| Compound | Space group | Theory | Remark | Result |
|---|---|---|---|---|
| hexagonal barium fluoride | - | r²SCAN | - | me* 0.61 m_0 |
| CoTiRhSe4 | #8 | HSE06 | - | theoretical energy gap 0.51 eV |
| Ti2CoMg | F-43m | BEEF-vdW | doubtful | average volume per atom 15.6 Å^3/atom |
| Ga4S4TeSe | #8 | HSE06+D3 | - | theoretical energy gap 0.95 eV |